Calculated properties

| formula | symmetry | system | method | remark | highest optical phonon frequency at Γ [cm⁻¹] |
|---|---|---|---|---|---|
| Al₅Sb₃As₂ | Cm, No. 8 | +1.5% equibiaxial strain in (001) | DFT-PBEsol | without LO-TO splitting | 336 |
| CaMgK2I6 | Pm | - | rVV10 | without LO-TO splitting | 222 |
| AlInGa₂As₃Sb | Amm2, No. 38 | +3% equibiaxial strain in (001) | PET-MAD-S 1.6 (machine-learned potential) | without LO-TO splitting | 309 |
| VPd₂Ag | P4/mmm, No. 123 | - | DFT-PBEsol | without LO-TO splitting | 275 |
| ScMo₅ | C2/m, No. 12 | 3 GPa | DFT-PBEsol | without LO-TO splitting | 300 |
| Ba₂ZnO₂Cl₂ | C2/m, No. 12 | - | DFT-PBEsol | without LO-TO splitting | 703 |
| Cs₄AuCuAs₂ | C2/m, No. 12 | uniaxial strain ∥ [100]: -1.5% | DFT-r2SCAN | without LO-TO splitting | 266 |
| CuIn₃P₂S₂ | P4̄m2, No. 115 | - | HSE12s | without LO-TO splitting | 352 |
| Ni₄HgSb | C2/m, No. 12 | - | DFT-HSE06 | without LO-TO splitting | 232 |
| Al₇P₂As₃Sb₂ | R3m, No. 160 | - | DFT-r2SCAN | without LO-TO splitting | 447 |
| BePbSb₂ | I4̄2d, No. 122 | - | DFT-r2SCAN | without LO-TO splitting | 469 |
| Al2BP2As | P3m1 | - | PET-MAD-S 1.6+D3(BJ) (machine-learned potential) | without LO-TO splitting | 698 |
| Eu₂O₂Se | P3̄m1, No. 164 | uniaxial strain ∥ [112̄0]: -2% | DFT-PBEsol | without LO-TO splitting | 395 |
| BaRhInSn | R3m, No. 160 | - | PET-OMat-S (machine-learned potential) | without LO-TO splitting | 164 |
| Sn₅SSe₃Te | R3m, No. 160 | in the Ge₅SSe₃Te lattice | DFT-PBEsol | without LO-TO splitting | 249 |
| Li₂SiF₆ | P3̄1m, No. 162 | - | SevenNet-0 (machine-learned potential) | without LO-TO splitting | 624 |
| KAgSe | Cmcm, No. 63 | - | PET-OMat-S (machine-learned potential) | without LO-TO splitting | 235 |
| V₂S₃ | R3̄c, No. 167 | 4 GPa | PET-MAD-S 1.6 (machine-learned potential) | without LO-TO splitting | 454 |
| CsNa2Bi | Pmmn | at 1.5 GPa | PET-OMAD-S (machine-learned potential) | doubtful: the result may have an error that comes from the set-up or the analysis; without LO-TO splitting | 139 |
| Pd₃In | Pm3̄m, No. 221 | - | DFT-HSE06 | without LO-TO splitting | 193 |
| HfAu₄ | I4/m, No. 87 | uniaxial strain ∥ [001]: +0.5% | PET-OMat-S (machine-learned potential) | without LO-TO splitting | 130 |
| Mg2Zn2STe3 | Cm | - | MACE-MPA-0 (machine-learned potential) | without LO-TO splitting | 305 |
| Hg₂SSe | P6₃mc, No. 186 | - | DFT-r2SCAN | without LO-TO splitting | 253 |
| Cs₂TiSe₃ | Cmcm, No. 63 | +2% (010) biaxial strain, out-of-plane dimension fixed | DFT-PBEsol | without LO-TO splitting | 351 |